With r2SCAN+rVV10, we obtain for Ba₃SnO (11-21) in #194 a work function Φ of 2.3 eV.

Calculations on yttrium orthoaluminate (11-20) in #185 with band alignment (HSE06, as a correction to r2SCAN) yield an E_CBM − E_CBM(GaAs) at the HSE06 level of 2.78 eV, a HSE06 valence band offset (hole barrier) from GaAs of 1.55 eV and a HSE06 barrier min(Φ_e, Φ_h) for injection from GaAs at the most stable surface of 1.55 eV.

With r2SCAN+rVV10, we obtain for the (10-10) surface of YAl3C3 in P63/mmc a surface formation energy of 2.0 J m⁻².

As measured, SiC (6H, P63mc) has an electron affinity of 3.7 eV (300 K). As measured, SiC (cubic, F-43m) has an ionisation energy of 7 eV (photoemission threshold). Calculations on the (11-20) surface of 6H-SiC in P63mc (atoms: as cut, against: water) with HSE06, as a correction to r2SCAN+rVV10 yield a HSE06 depth of the valence band maximum below the vacuum level of 6.21 eV and a HSE06 electron affinity of 3.30 eV.

Experimentally, RhBi2 (α, P21/c) has a density of 11.86 g/cm³ (pycnometric). With r2SCAN meta-GGA, we obtain for RhBi₂ in #157 a density of 11.10 g/cc, an energy above the convex hull of competing phases of 64 meV/atom, a cohesive energy E_c of 3.49 eV per atom and a total DOS at the Fermi energy of 0.44 per eV per atom.

With r2SCAN+rVV10, we obtain for NaBi₄S₇ in #164 an incompressibility of 36 GPa.

Calculations on L21 Co₂TaAl with r2SCAN meta-GGA yield a density of 10.45 g/cc, an energy above the convex hull of competing phases of -103 meV/atom, a cohesive energy E_c of 5.73 eV per atom and a total DOS at the Fermi energy of 0.19 per eV per atom.

Calculations on AgCuI₂ (110) in #122 with r2SCAN meta-GGA yield a surface formation energy of 0.1 J m⁻².

Calculations on SrLa₃Cr₂Ru₂O₁₂ in #1 with r2SCAN, harmonic yield a lowest zone-center optical phonon frequency from r2SCAN (imaginary modes shown as negative) of 74 1/cm, a highest zone-centre mode frequency from r²SCAN, neglecting LO–TO splitting of 688 1/cm, a min. cell-doubling phonon freq. (r2SCAN, imaginary as negative) of -55 1/cm, a frequency of the most unstable phonon mode from r2SCAN (negative, or 0 if all modes are stable) of -55 1/cm and a highest phonon frequency calculated with r2SCAN of 689 1/cm.

Calculations on Na₄Ge₂Se in #74 (non-spin-polarized) with r2SCAN meta-GGA yield a density of 3.01 g/cc and a cohesive energy E_c of 2.71 eV per atom.

Calculations on LiSr₂SiCl in #194 with r2SCAN+rVV10 yield an incompressibility of 31 GPa.

Calculations on Mg2Zn in Ibam with r2SCAN meta-GGA yield a ΔH_f of -0.1 eV per atom.

Calculations on NiGaSn (101) in #129 (non-spin-polarized) with r2SCAN meta-GGA yield a work function Φ of 4.5 eV.

Calculations on Zr₃W₂Si₃C in #193 with r2SCAN meta-GGA yield an elastic shear modulus of 129 GPa and a Young's modulus E of 319 GPa.

With r2SCAN meta-GGA, we obtain for the (103) surface of ZnAu2GeO4 in I-42d a surface formation energy of 1.0 J m⁻².

With r2SCAN+rVV10, we obtain for Mg₇Hg₆MoTe₁₃I in #146 an elastic shear modulus of 11 GPa and a Young's modulus E of 30 GPa.